A sheet of Sc2SbAsSTe5 was studied in optB88-vdW, where its mixing enthalpy ΔH_mix with respect to Sc2Sb2STe5 and Sc2As2STe5 in the same 2D structure equals 7.742 meV/atom.